Calculated properties

| Compound | Symmetry | Method | BSE energy of the first d-d exciton [eV] |
|---|---|---|---|
| orthorhombic BiCrO3 | - | the spin-polarised Bethe-Salpeter equation (on G0W0's levels from HSE06) | 2.13 |
| magnesium nickel oxide (Mg3NiO4) | Pm-3m | the spin-polarised Bethe-Salpeter equation (on G0W0's levels from HSE06) | 1.19 |
| sodium manganese oxide (Na2Mn3O7) | P-1 | the spin-polarised Bethe-Salpeter equation (on G0W0's levels from HSE06) | 2.24 |
| magnesium vanadium oxide (Mg4VO5) | C2/m | the spin-polarised Bethe-Salpeter equation (on G0W0's levels from HSE06) | 1.43 |
| potassium vanadium oxide (K3V3O8) | P-3m1 | the spin-polarised Bethe-Salpeter equation (on G0W0's levels from HSE06) | 0.37 |
| Na6FeO4 | Cmc21 | the spin-polarised Bethe-Salpeter equation (on G0W0's levels from HSE06) | 0.05 |